DFT results

With transition-state theory on r2SCAN+rVV10, we obtain for the reaction O-H* + Hf(OtBu)4 → O-Hf(OtBu)3* + tBuOH (Hf(OtBu)4 = tetrakis(tert-butoxo)hafnium) at a full inhibitor layer of trimethoxy(propyl)silane (bound by Si(nPr)(OMe)3 + H* → SiC5H13O2* + CH4O; 2.8 per nm²), less one molecule per cell, on amorphous SiO2 with 4.1 OH per nm² (1.45 nm² cell, gas at 10 Pa) (remark: not checked against measurements; crowded by its periodic images; one patch of a glass that a learned potential made; the slab has a lower form; with estimated vibrations) a log10 of the net rate per site in s⁻¹ at 150 °C, for this reaction in the absence of competing ones of -15.3, a log10 of the net rate per site in s⁻¹ at 250 °C, for this reaction in the absence of competing ones of -14.1 and a log10 of the net rate per site in s⁻¹ at 350 °C, for this reaction in the absence of competing ones of -13.3.